- slab model of the orthorhombic Pca21 ZrO2 (101) surface (free-standing, 8 cation layers), polar axis ∥ c, double-sided H2O adsorption at 2 per 37 Å² per face: r2SCAN+rVV10 (remark: not checked against measurements; it may have no barrier to the lower form; only metastable) average bond length d_avg in cation layer 1 counted from the face on the positive side of the polarization 2.121 Å, average bond length d_avg in cation layer 2 counted from the face on the positive side of the polarization 2.134 Å, average bond length d_avg in cation layer 3 counted from the face on the positive side of the polarization 2.142 Å, average bond length d_avg in cation layer 4 counted from the face on the positive side of the polarization 2.136 Å, average bond length d_avg in cation layer 5 counted from the face on the positive side of the polarization 2.137 Å, average bond length d_avg in cation layer 6 counted from the face on the positive side of the polarization 2.138 Å